Calculated properties

With r²SCAN, we obtain for substitutional K (K_Zr) in Zr [P6_3/mmc] (remark: not checked against measurements) a K defect formation energy (reference: elemental bulk K) of 3.39 eV.

Calculations on one He atom in MgSiO3 in non-crystalline form (at one cell's lowest site, centred 2.76 Å from the nearest atom of the undisturbed glass, closest contact He to O 2.77 Å) with rev-vdW-DF2 on r2SCAN+rVV10 geometries (remark: not checked against measurements; a learned potential made the glass) yield an incorporation energy E_inc (free-gas reference, negative means bound) of -0.03 eV.